Within r2SCAN+rVV10, monoclinic Br5IrRa5 (C2/m, No. 12) is found to have a mean Ra Bader volume of 35.7 Å3, a mean Ir Bader volume of 51.2 Å3 and a mean Br Bader volume of 45.2 Å3.
Within r2SCAN shifted to the HSE06 gap, monoclinic strontium pyroarsenate (C2/m, No. 12) is found to have a photon energy at which the direct absorption coefficient reaches 1 μm⁻¹ of 5.83 eV, a calculated absorption onset relative to the band gap of 0.29 eV, a photon energy at which the direct absorption coefficient reaches 10 μm⁻¹ of 6.63 eV, a linear absorption coefficient (direct transitions, 589 nm) of 0.00 per μm and an ideal PCE at 0.5 μm absorber thickness (direct transitions only) of 0.0 %.
HgCdBr2 (R-3m) was studied in r2SCAN+rVV10, where its splitting of the top two valence bands equals 2.02 eV.
Within r2SCAN, orthorhombic NbSnV2 (Ama2, No. 40) is found to have a per-atom electron population of the occupied Sn(5p) states of 3.1 and a centre of gravity of the occupied Sn 5p states with respect to the Fermi energy of -3.34 eV.
Mn3OF5 (Cm) was studied in r2SCAN+U, where its mean Mn Bader volume equals 9.4 Å3, its mean O Bader volume equals 14.7 Å3 and its mean F Bader volume equals 13.8 Å3.
Heusler LiPd2Ge (Fm-3m) was studied in r2SCAN, where its ωp equals 7.23 eV, its vF,rms equals 8.17 ×10⁵ m/s and its product of resistivity and mean free path equals 7.87 ×10⁻¹⁶ Ω m².
monoclinic Ca8Fe2Mg5O48Si16 (C2, No. 5) was studied in r2SCAN+U, where its formation energy per atom equals -3.16 eV/atom.
rhombohedral AcAmN2 (R-3m, No. 166) was studied in r2SCAN, where its Im ε_inter at ħω = 3 eV equals 4.9 and its Im ε_inter at ħω = 5 eV equals 4.3.